Simulation summary

With r2SCAN+rVV10, we obtain for an isolated slab with 6 metal-atom layers built from bulk ferroelectric Pca21 ZrO₂ in the (001) orientation (polar axis c, at -3% biaxial strain, with 1 × (OH⁻ added on the positive face and H⁺ added on the negative face) per 25 Å² cell) (remark: not checked against measurements; sensitive to the arrangement of H; the k-mesh can miss a band edge) an electron affinity (from the bulk band edge, polarization's positive face) of 2.30 eV and an electron affinity (from the bulk band edge, polarization's negative face) of 3.04 eV.
With HSE06 on r2SCAN+rVV10 geometries, we obtain for an unsupported 4-cation-layer HfO₂ (100) slab cleaved from the antipolar Pbca phase (indexed on a 10.0 × 5.2 × 5.0 Å cell, bare) (remark: not checked against measurements; it may have no barrier to the lower form; only metastable; the k-mesh can miss a band edge) an electron affinity (from the bulk band edge, mean of both faces) of 2.65 eV.
With HSE06 on r2SCAN+rVV10 geometries, we obtain for an isolated slab with 6 metal-atom layers built from bulk ferroelectric Pca21 Hf₀.₅Zr₀.₅O₂ in the (100) orientation (polar axis c, Hf and Zr in alternate planes, with 4 H2O taken up on each face per 26 Å² cell) (remark: not checked against measurements; some molecules are loosely bound and turn easily; sensitive to the arrangement of H; the k-mesh can miss a band edge) an electron affinity (from the bulk band edge, polarization's positive face) of 0.66 eV and an electron affinity (from the bulk band edge, polarization's negative face) of 0.95 eV.
Calculations on I41/amd TiO₂ (anatase) as a freestanding (100) slab 9 cation layers thick (bare) with one-shot HSE06 on r2SCAN+rVV10 orbitals and geometries (remark: not checked against measurements; one-shot gaps come out too wide in this compound; the k-mesh can miss a band edge) yield an electron affinity (mean of both faces) of 3.95 eV and a calculated band gap (counting any surface states) of 4.12 eV.
With one-shot HSE06 on r2SCAN+rVV10 orbitals and geometries, we obtain for a free-standing (001) film of 8 cation layers cut from α-PbO2-type (Pbcn) GeO2 (indexed on a 4.3 × 5.3 × 4.8 Å cell, bare) (remark: not checked against measurements; the k-mesh can miss a band edge) an electron affinity (from the bulk band edge, mean of both faces) of 5.01 eV.